DFT results

Q: What does HSE06 give for the complex formed by substitutional Ca on the Al site and substitutional La on the Al site in alpha-Al2O3 [R-3c] (defect charge 0, electron spin 1/2, point symmetry ~C1)?
A: The combined contribution of all aluminum atoms to the net spin magnetisation is -0.01 electrons, the combined contribution of all calcium atoms to the net spin magnetisation is 0.00 electrons, the combined contribution of all lanthanum atoms to the net spin magnetisation is 0.03 electrons and the combined contribution of all oxygen atoms to the net spin magnetisation is 0.98 electrons.

Q: What does LAK on r2SCAN geometries give for an O atom (bonded to 2 Ga and 1 Zn; 2.74 Å from the defect) at an O vacancy holding two H (charge 0; as two H on metals; the missing O was bonded to 3 Ga; nearest metals Ga at 1.7 Å, Ga at 1.9 Å, Ga at 2.0 Å, Ga at 3.2 Å and Zn at 3.2 Å) in amorphous Ga-Zn oxide (Ga:Zn = 5:1) (remark: such values missed their lab check; a learned potential made the glass; includes a lasting rearrangement of the glass)?
A: The oxygen-17 quadrupolar coupling C_Q is 6.19 MHz.

Task: estimate the RPBE//rev-vdW-DF2 result for the Al(CH3)3 adsorbate on the Al/Rh-terminated RhAl(110) slab with a pre-existing Rh adlayer of 15.8 atoms nm⁻² (supercell area of 1.01 nm²) (remark: the same calculation in rev-vdW-DF2 missed its lab check on clean surfaces; a bond is so stretched that an adsorbate may be little more than its pieces; an adsorbed state may be short-lived; it may split as it lands).
Answer: Ead (negative = bound) -1.24 eV and change in adsorption energy relative to the clean surface (positive = weaker binding) -0.82 eV

Task: estimate the HSE06 on r2SCAN geometries result for cubic ZnS (F-43m) with a 3.12% Br fraction on the S sublattice (8.0×10²⁰ cm⁻³) (neutral dopants arranged periodically, fixed undoped r2SCAN cell, without spin-orbit interaction) (remark: this method missed its lab check; the Fermi level is uncertain; the sampled k-points may miss some valleys).
Answer: EF − EV 4.317 eV and increase in the optical gap ΔEg,opt 1.061 eV